Formula & Symmetry & System & Functional & Formation energy E$_{f}$ [eV] \\
\hline
Zn16GaGe15N32 & P1 & neutral N vacancy, N-rich & DFT (r2SCAN) & 0.62 \\
Bi$_{3}$SbS$_{6}$ & R$\bar{3}$m & neutral antimony vacancy defect, Sb-rich regime & r2SCAN+rVV10 & 2.26 \\
Sr$_{2}$MnTiO$_{6}$ & P4/mbm & neutral oxygen vacancy defect, O-rich regime & DFT (r2SCAN) & 1.83 \\
Tl$_{3}$Y$_{5}$O$_{12}$ & R$\bar{3}$ & neutral oxygen vacancy defect, O-rich regime & hybrid DFT (HSE06) & 2.27 \\
Ba$_{5}$Bi$_{2}$Te$_{2}$ & Cmcm & neutral tellurium vacancy defect, Te-rich regime & r2SCAN+rVV10 & 3.65 \\
AgTcO$_{3}$ & R$\bar{3}$c & neutral oxygen vacancy defect, O-rich regime & DFT (r2SCAN) & 2.91 \\
YPa$_{3}$N$_{6}$ & Ia$\bar{3}$ & neutral nitrogen vacancy defect, N-rich regime & DFT (r2SCAN) & 3.65 \\
NaSr11B4N12 & P4/mmm & neutral N vacancy, N-rich & DFT (r2SCAN) & 0.30 \\
RaWS4 & I41/acd & neutral W vacancy, W-rich & DFT (r2SCAN) & 3.62 \\
VSbO$_{5}$ & Pnna & neutral oxygen vacancy defect, O-rich regime & DFT (r2SCAN) & 2.56 \\
BeHf$_{4}$Zr$_{2}$Cl$_{12}$ & P1 & neutral chlorine vacancy defect, Cl-rich regime & r2SCAN+rVV10 & 4.75 \\
CuAlGeSiP$_{4}$ & I$\bar{4}$ & neutral copper vacancy defect, Cu-rich regime & DFT (r2SCAN) & 1.76 \\
V$_{2}$Ni$_{2}$Pt & Immm & neutral nickel vacancy defect, Ni-rich regime & DFT (r2SCAN) & 1.93 \\
NbSbO5 & Cc & neutral O vacancy, O-rich & DFT (r2SCAN) & 2.86 \\
orthorhombic CaTiO3 & Pnma & neutral O vacancy, O-rich & DFT (r2SCAN) & 5.68 \\
Nd$_{6}$Y$_{6}$B$_{5}$I$_{49}$ & C2 & neutral boron vacancy defect, B-rich regime & DFT (r2SCAN) & 0.59 \\
Ba6Al2Se9 & I4/m & neutral Se vacancy, Se-rich & r2SCAN+rVV10 & 3.95 \\
CsNbTeO$_{6}$ & P312 & neutral oxygen vacancy defect, O-rich regime & DFT (r2SCAN) & 2.09 \\
Ag$_{8}$Ir$_{8}$O$_{27}$ & R3m & neutral oxygen vacancy defect, O-rich regime & DFT (r2SCAN) & -0.21 \\
Ag$_{4}$ZrO$_{5}$ & C2/m & neutral oxygen vacancy defect, O-rich regime & DFT (r2SCAN) & 0.11 \\
Li$_{12}$BiNb$_{3}$O$_{16}$ & R3m & neutral oxygen vacancy defect, O-rich regime & DFT (r2SCAN) & 1.79 \\
Mo$_{3}$S$_{4}$ & R$\bar{3}$ & neutral sulfur vacancy defect, S-rich regime & DFT (r2SCAN) & 2.74 \\
ThCN & C2/m & neutral nitrogen vacancy defect, N-rich regime & DFT (r2SCAN) & 3.88 \\
HgCd2ZnO4 & Pmn21 & neutral Cd vacancy, Cd-rich & DFT (r2SCAN) & 5.15 \\